First-principles data

crystal & symmetry & expt. & theory & remark & formation energy [eV per atom] \\
\hline
MnSc$_{2}$S$_{2}$Se$_{2}$ & P1 & - & r²SCAN+rVV10 & - & -1.57 \\
Mg$_{5}$PdSn & P4/mmm & - & r²SCAN-L & - & -0.31 \\
Ge$_{3}$S$_{3}$SeTe$_{2}$ & P31m & - & HSE06+D3(BJ) & - & -0.12 \\
orthorhombic LiNO2 & #44 & LiNO2 (phase not stated): formation enthalpy = -372.4 kJ/mol (298 K) & hybrid DFT (HSE06) & - & -0.89 \\
Ca2Ga2O5 & Ima2 & - & DFT (PBEsol) & - & -2.47 \\
CdMnS$_{2}$ & Pmm2 & - & r²SCAN+rVV10 & not the ground state & -0.97 \\
Ti$_{4}$CN$_{2}$O & P2/m & - & hybrid DFT (HSE06) & doubtful: it includes the strain energy of another functional's geometry & -1.86 \\
La$_{3}$Ni$_{2}$O$_{6}$ (La326) & I4/mmm & - & DFT (r2SCAN) & - & -2.76 \\
ZnAl2Te4 & P4/nbm & - & MACE-MPA-0 (machine-learned potential) & - & -0.22 \\
CsRbNa$_{2}$BrCl$_{3}$ & Cm & - & r²SCAN+rVV10 & doubtful: it includes the strain energy of another functional's geometry & -2.13 \\
Fr2AsCl5 & I4mm & - & LDA+SOC & doubtful: it includes the strain energy of another functional's geometry & -1.50 \\
ZnHg3SeTe3 & R3m & - & DFT (r2SCAN) & - & -0.28 \\
Mg2PbSnSe4 & P2/m & - & DFT (PBEsol) & - & -0.83 \\
CdSiN$_{2}$ & I$\bar{4}$2d & - & MS-B86bl & doubtful: it includes the strain energy of another functional's geometry & -0.43 \\
LaInS$_{2}$ & R$\bar{3}$m & - & SCAN & doubtful: it includes the strain energy of another functional's geometry & -1.47 \\
BaGaAlSe$_{4}$ & P4/nbm & - & MS0 & - & -1.32 \\
MgGeZn$_{2}$SO$_{3}$ & Pmm2 & - & MACE-MPA-0 (machine-learned potential) & - & -1.41 \\
Ga$_{2}$AlP$_{2}$Sb & Imm2 & - & DFT (r2SCAN) & - & -0.41 \\
NbPtCu & P$\bar{6}$m2 & - & optB88-vdW & - & -0.39 \\
InGa$_{5}$Se$_{6}$ & Cm & - & DFT-LDA & - & -0.54 \\
Ga$_{2}$TaAsO$_{8}$ & Cmmm & - & r²SCAN+D3(BJ) & - & -2.13 \\
Ti$_{3}$Mo$_{2}$Rh & P4/mmm & - & DFT (r2SCAN) & - & -0.37 \\
Cd5SSe4 & I-4 & - & PBEsol+D3(BJ) & doubtful: it includes the strain energy of another functional's geometry & -0.50 \\
MgHg$_{3}$SeTe$_{3}$ & R3m & - & optB88-vdW & doubtful: it includes the strain energy of another functional's geometry & -0.30 \\